crystal; space group; functional; result
Ga15MoSe40 (gallium molybdenum selenide); P1; r²SCAN+rVV10; "G 13 GPa; Young's modulus E 32 GPa"
Ti6Ge5; Ibam; DFT (r2SCAN); "G 92 GPa; Young's modulus E 227 GPa"
O3-NaScO2; R-3m; DFT (r2SCAN); "G 80 GPa; Young's modulus E 194 GPa"
baghdadite (Ca3ZrSi2O9); -; DFT (r2SCAN); "G 58 GPa; Young's modulus E 148 GPa"
L12 NbRu3; -; DFT (r2SCAN); "G 137 GPa; Young's modulus E 354 GPa"
Rb2WF6 (rubidium tungsten fluoride); I4/mmm; r²SCAN+U; "G 5 GPa; Young's modulus E 13 GPa"
Zn2SeS; P-4m2; DFT (r2SCAN); "G 33 GPa; Young's modulus E 85 GPa"
argyrodite Ag9GaSe6; P2_13; DFT (r2SCAN); "G 12 GPa; Young's modulus E 35 GPa"
BaSrPb2O6; Pmc21; r²SCAN+rVV10; "G 57 GPa; Young's modulus E 149 GPa"
Co6Sn2B (cobalt tin boride); Fm-3m; DFT (r2SCAN); "G 60 GPa; Young's modulus E 161 GPa"
MnB4 (manganese boride); Pnnm; DFT (r2SCAN); G 264 GPa
Ti2In3; P4/m; DFT (PBEsol); "G 55 GPa; Young's modulus E 138 GPa"
Gd3SbO7; Cmcm; DFT (r2SCAN); "G 89 GPa; Young's modulus E 227 GPa"
Zr2Ir3In2; R-3m; DFT (r2SCAN); "G 55 GPa; Young's modulus E 149 GPa"
LiPdTe (lithium palladium telluride); F-43m; DFT (r2SCAN); "G 18 GPa; Young's modulus E 50 GPa"
Ru2WSi (ruthenium tungsten silicide); P4/mmm; DFT (r2SCAN); "G 159 GPa; Young's modulus E 408 GPa"
intermetallic SrLaGa4; P6/mmm; DFT (r2SCAN); "G 46 GPa; Young's modulus E 110 GPa"
Li2AlBO4; I-4; DFT (r2SCAN); "G 78 GPa; Young's modulus E 195 GPa"
AgCuZnSnTe4; I-4; DFT (r2SCAN); "G 20 GPa; Young's modulus E 52 GPa"
Pr2C2Te; C2/c; DFT (r2SCAN); "G 19 GPa; Young's modulus E 52 GPa"
wolframite-type MnMoO4; -; DFT (r2SCAN); "G 49 GPa; Young's modulus E 131 GPa"
intermetallic Ca6Mg2Cd; P-62m; r²SCAN+rVV10; "G 9 GPa; Young's modulus E 25 GPa"
Rb2KFeF6 (rubidium potassium iron fluoride); Fm-3m; r²SCAN+U; "G 18 GPa; Young's modulus E 47 GPa"
TiVRe2; Fm-3m; DFT (r2SCAN); "G 120 GPa; Young's modulus E 315 GPa"
intermetallic Ti3Ni4Zn; R-3m; DFT (r2SCAN); "G 55 GPa; Young's modulus E 148 GPa"
PtIn6Ga2O8 (platinum indium gallium oxide); Fm-3m; DFT (r2SCAN); "G 59 GPa; Young's modulus E 157 GPa"
Ti2CuN; Cmcm; DFT (r2SCAN); "G 92 GPa; Young's modulus E 237 GPa"
ZrSn2O6; Pbcn; DFT (r2SCAN); "G 84 GPa; Young's modulus E 219 GPa"
LiMnB2O5; P2_1/c; r²SCAN+U; "G 42 GPa; Young's modulus E 103 GPa"
UFe2Si2 (uranium iron silicide); I4/mmm; DFT (r2SCAN); "G 37 GPa; Young's modulus E 100 GPa"
Ag2IrO4 (silver iridium oxide); P2/m; DFT (r2SCAN); "G 23 GPa; Young's modulus E 55 GPa"
La3InTe2 (lanthanum indium telluride); Immm; r²SCAN+rVV10; "G 27 GPa; Young's modulus E 70 GPa"